Simulation summary

## AsSe<sub>2</sub> (C2/m, no. 12)
r²SCAN+D3(BJ) results
formation enthalpy: -0.07 eV per atom

## BaCaCdSb2 (Cmc21)
r2SCAN results
formation enthalpy: -1.07 eV per atom

## TiGeO4 (I41/a)
PBEsol results
formation enthalpy: -2.34 eV per atom

## Sc<sub>2</sub>Rh<sub>4</sub>Zn<sub>2</sub>B (I4/mmm, no. 139)
LDA results
formation enthalpy: -0.73 eV per atom

## Sc<sub>2</sub>Pt<sub>11</sub>AuIn<sub>2</sub> (I4/mmm, no. 139)
PBEsol results
formation enthalpy: -0.71 eV per atom

## ordered Cd<sub>0.25</sub>Zn<sub>0.375</sub>Hg<sub>0.375</sub>S<sub>0.25</sub>Te<sub>0.75</sub> (C2, no. 5)
r2SCAN results
formation enthalpy: -0.46 eV per atom

## Hf2Pt2InSb (I-42d)
LDA results
remark: doubtful: it includes the strain energy of another functional's geometry
formation enthalpy: -0.89 eV per atom

## SbNbO4 (C2/c)
PBEsol results
formation enthalpy: -2.17 eV per atom

## SnTiNb<sub>2</sub>S<sub>8</sub> (Cm, no. 8), isolated sheet, 1-layer slab
rVV10 results
formation enthalpy: -0.93 eV per atom

## Sr<sub>2</sub>As (I4/mmm, no. 139)
PBEsol+D3(BJ) results
remark: doubtful: it includes the strain energy of another functional's geometry
formation enthalpy: -0.92 eV per atom

## Ba<sub>2</sub>CaMgCd<sub>2</sub>P<sub>2</sub>As<sub>2</sub> (Cm, no. 8)
r²SCAN+rVV10 results
remark: doubtful: it includes the strain energy of another functional's geometry
formation enthalpy: -1.01 eV per atom

## LiPoO2Br (P21/m)
r2SCAN results
formation enthalpy: -1.41 eV per atom